DFT results

SevenNet-l3i5 (machine-learned potential) predicts that Ti3CoSi2 (Pnnm) has a V/N of 14 Å^3/atom.

EAM (force field) gives FeCoNi2Pt4 (I4/mmm) a V/N of 13 Å^3/atom.

HSE06 gives NaBaSrO6At (F-43m) a V/N of 15 Å^3/atom.

r2SCAN gives LaIrSn (P-62m) a V/N of 23 Å^3/atom.

PBEsol gives AlGaS2Se (Cc) a V/N of 24 Å^3/atom.

PBEsol predicts that Cs2GeCl5Br (I4mm) has a V/N of 30 Å^3/atom.

PBEsol gives HfTiMo2W2O18 (I4mm) a V/N of 14 Å^3/atom.

HSE06 predicts that Sr5Ta4O15 (P-3m1) has a V/N of 13 Å^3/atom.